Calculated properties

SrCa2Ti2O7 [No. 139], (110) surface plane by r2SCAN (remark: may be polar) → surface energy 3.17 J/m²
ZnGaAlTe4 [I-4] by r²SCAN+rVV10 → net magnetic moment 0.00 μB per atom